Task: estimate the DFT-HSE06 result for ZrGe5O3 (P31m).
Answer: formation energy -0.55 eV per atom

Q: What does DFT-HSE06 give for AlV2O (P63/mmc) (remark: doubtful: it includes the strain energy of another functional's geometry)?
A: The formation energy is -1.11 eV per atom.

Task: estimate the DFT-PBEsol result for ZrNbCSn (P-3m1).
Answer: formation energy -0.71 eV per atom

Q: What does r²SCAN+D3(BJ)-ATM give for MgP4O8 (P-1)?
A: The formation energy is -1.53 eV per atom.

Q: What does r²SCAN-L give for Ga5CuY (P4/mmm)?
A: The formation energy is -0.30 eV per atom.

Q: What does DFT-PBEsol give for BiSn2SbSe5 (Cm)?
A: The formation energy is -0.34 eV per atom.

Q: What does rev-vdW-DF2 give for In2Te3 (diindium tritelluride) (P21/m) (remark: doubtful: it includes the strain energy of another functional's geometry)?
A: The formation energy is -0.23 eV per atom.
When In2Te3 (F-43m) is measured, the formation enthalpy is -191.7 kJ/mol.

Q: What does DFT-r2SCAN give for Li2ZnBr4 (lithium zinc bromide) (I-4)?
A: The formation energy is -1.54 eV per atom.